We ran r2SCAN+rVV10 on ScIrCoSn [F-43m] and found that its magnetic moment per atom is 0.3 μ_B/atom. When Ce2RhCuGe4 [Amm2, orthorhombic] is calculated with DFT (PBEsol), the magnetic moment per atom is 0.0 μ_B/atom. We ran HSE06 hybrid DFT on Fe3RhPt2 [P3m1, trigonal] and found that its magnetic moment per atom is 1.9 μ_B/atom. We ran DFT (PBEsol) on MgMnTeO6 [P312, trigonal] (at 6 GPa) (remark: not the ground state) and found that its magnetic moment per atom is 0.3 μ_B/atom.